## a-InGaZnO4 (cooling rate 270 K/ps), Ga atom (bonded to 4 O; 2.48 Å from the defect) at an O vacancy (charge +2; the missing O was bonded to 1 In, 1 Ga and 1 Zn; nearest metals Zn at 2.0 Å, In at 2.3 Å, Ga at 2.5 Å, Zn at 3.1 Å and In at 3.3 Å)
DFT (r2SCAN) results
remark: not checked against measurements; a learned potential made the glass; without the cell's charged background, about 0.2 eV higher per unit of positive charge; with the core hole its sign may differ
initial-state Ga 1s binding-energy shift (relative to its element's mean in the defect-free film): 0.55 eV
initial-state Ga 1s binding-energy shift (relative to the same atom without the defect): 0.69 eV